DFT results

Q: What does r2SCAN+rVV10 give for a short-circuited IrO$_{2}$(100)/Hf$_{0.5}$Zr$_{0.5}$O$_{2}$(001)/IrO$_{2}$(100) capacitor with a polar Pca2_1 film and O-terminated electrodes (8 cation planes thick, ordered alloy, rutile IrO2 strained to fit the film, abrupt single-domain model, polarization counted from cubic fluorite, with 1 O added for each outermost cation at its top interface, polarized toward the top interface) (remark: not checked against measurements; the reference film became distorted at an interface; includes any change in the interface's reconstruction)?
A: The energy relative to the stoichiometric interface (O$_{2}$ reference at 0 K, uncorrected) is -0.18 eV per O added.

Task: estimate the PBEsol on r2SCAN+rVV10 geometries result for a short-circuited TiN(111)/Hf$_{0.5}$Zr$_{0.5}$O$_{2}$(001)/TiN(111) capacitor with a polar Pca2_1 film and N-terminated electrodes (8 cation planes thick, ordered alloy, rock-salt TiN strained to fit the film, abrupt single-domain model, polarization counted from cubic fluorite, with 1 O added for each outermost cation at its top interface, polarized toward the top interface) (remark: not checked against measurements; an electrode reconstructed; an electrode reconstructed in the reference capacitor; includes any change in the interface's reconstruction).
Answer: energy relative to the stoichiometric interface (O$_{2}$ reference at 0 K, uncorrected) -2.41 eV per O added

Task: estimate the PBEsol with a finer k-mesh on r2SCAN+rVV10 geometries result for a shorted Hf$_{0.5}$Zr$_{0.5}$O$_{2}$-based FeCAP (Pca21 phase, (001) orientation) with CoSi$_{2}$(001) electrodes terminated by silicon (8 cation planes thick, ordered alloy, fluorite-type CoSi2 strained to fit the film, abrupt single-domain model, polarization counted from cubic fluorite, with 1/2 O added for each outermost cation at its top interface, polarized toward the top interface) (remark: not checked against measurements; the electrode is strained by up to 5.1%; includes any change in the interface's reconstruction).
Answer: energy relative to the stoichiometric interface (O$_{2}$ reference at 0 K, uncorrected) -3.74 eV per O added